Calculated properties

## Nb2VN3 (space group Amm2)
SOGGA results
calculated bandgap: 0.00 eV

## GaAlTeSSe (space group P1)
hybrid DFT (HSE06) results
calculated bandgap: 1.69 eV

## PdGa2 (space group I4/mcm)
hybrid DFT (HSE06) results
calculated bandgap: 0.00 eV

## Mg2CdPd3Zn2 (space group Immm)
mBEEF results
calculated bandgap: 0.00 eV

## Ba4GeS5 (space group I4)
hybrid DFT (HSE06) results
calculated bandgap: 2.85 eV

## B3N2As (space group I-4m2), -3.6% [001] uniaxial strain
hybrid DFT (HSE06) results
calculated bandgap: 1.88 eV

## Ti4RuPd (space group P4/mmm), -3% (001) biaxial strain, out-of-plane dimension fixed
HISS results
calculated bandgap: 0.00 eV

## Ti2VC2Si (space group P3m1)
DFT-PBEsol results
calculated bandgap: 0.00 eV

## ScAl3N4 (space group Amm2), +2% biaxial strain in the (010) plane
M06-HF results
calculated bandgap: 9.63 eV

## YZn2Al2 (space group I4/mmm)
MS-PBEl results
calculated bandgap: 0.00 eV

## ordered CdS0.75Te0.25 (space group R3m)
hybrid DFT (HSE06) results
calculated bandgap: 0.67 eV

## Rb7LiO4 (space group P-43m)
DFT (r2SCAN) results
calculated bandgap: 1.81 eV

## Be2HgZnTe4 (space group P3m1)
r²SCAN+D3(BJ) results
calculated bandgap: 1.17 eV

## Ta2W3Ru4 (space group P-3m1)
hybrid DFT (HSE06) results
calculated bandgap: 0.00 eV

## Y2InAl (space group Amm2), on the lattice of Y2InSn
DFT-PBEsol results
calculated bandgap: 0.00 eV

## La3RhAl3Ge2 (space group P-62m)
hybrid DFT (HSE06) results
calculated bandgap: 0.00 eV

## ordered Ba0.5Ca0.5IrGe3 (space group Amm2)
hybrid DFT (HSE06) results
calculated bandgap: 0.00 eV

## Sc2AlN3 (space group Immm), under 6 GPa
SCAN0 results
calculated bandgap: 2.50 eV

## ordered AlP0.25As0.25Sb0.5 (space group P-4m2)
rSCAN results
calculated bandgap: 1.01 eV

## BeZn3Te4 (space group Pm)
HSEsol+SOC results
calculated bandgap: 2.19 eV

## Li2AgBiBr6 (space group R3)
DFT-PBEsol results
calculated bandgap: 2.45 eV

## TlInBr3 (space group R3)
hybrid DFT (HSE06) results
calculated bandgap: 1.78 eV

## BaMgAu2Sn (space group I-4m2)
DFT (r2SCAN) results
calculated bandgap: 0.00 eV

## MgTe (space group Fm-3m), +1.5% biaxial strain in the (111) plane
hybrid DFT (HSE06) results
calculated bandgap: 0.87 eV
observed: unstrained MgTe (phase not stated): band gap = 3.49 eV